At the AM05 level, the (100) face of rubidium gold oxide (Rb5Au3O2) in Pbam, No. 55 (thickness t = 11.0 Å) (remark: doubtful: it includes the strain energy of another functional's geometry) shows a surface energy σ of 0.3 J/m^2.
At the r2SCAN+SOC level, the (110) face of Ir-Rh compound IrRh3 in Pmmm, No. 47 (thickness t = 8.8 Å) shows a surface energy σ of 2.3 J/m^2.
At the DFT (LDA) level, HInKSb(11-20) in R3m, No. 160 (thickness t = 13.6 Å) (remark: doubtful: it includes the strain energy of another functional's geometry) shows a surface energy σ of 0.4 J/m^2.
According to MACE-MPA-0 (machine-learned potential), the (010) face of scandium cobalt silicide (Sc2CoSi2) in C2/m, No. 12 (thickness t = 3.9 Å) has a surface energy σ of 1.8 J/m^2.